[PBEsol] orthorhombic TaBiSr2O6 in Pmm2, #25, at p = 6 GPa (remark: doubtful): harmonic mean of the directional hole effective masses = 1.215 m_0
[PBE] TaWMo2 in P2/m, +1% biaxial strain in the (001) plane: longest W–neighbour distance in the first coordination sphere = 2.814 Å, out-of-plane strain ε⊥ for the (001) orientation = -0.899 %
[PET-OMAD-S (machine-learned potential)] trigonal Hf2SSe2Te in P3m1, #156, P3m1 chemical order, 30% hetero-pairs (remark: doubtful: it includes the strain energy of another functional's geometry): E_form = -1.3 eV/atom
[PBE] monoclinic NiCoB2 in P2_1/m, #11, -0.8% axial strain in the [001] direction (remark: doubtful: the average over energy may be far from the value at the Fermi level itself, and can even change the other way): density of states within about 0.2 eV of the Fermi energy = 0.463 states/eV per atom
[PBEsol] trigonal AlIn7P3Sb5 in P3m1, #156, under biaxial strain of +1.6% in the (0001) plane: calculated bandgap = 0.0 eV
[B3LYP] monoclinic In3AlSc2Y2N8 in P2, #3, -0.75% axial strain in the [001] direction: calculated bandgap = 2.5 eV
[PBE+D3(BJ)] VSnS2Se2 in P-3m1: density of states within about 0.2 eV of the Fermi energy = 0.568 states/eV per atom, near-EF spin polarization = 67.87 %, maximum site-projected spin moment = 1.286 μB
[PET-OMat-S (machine-learned potential)] cubic Zn3V in Pm-3m, #221 (remark: without LO-TO splitting): highest phonon wavenumber at q = 0 (without LO–TO splitting) = 250 cm^-1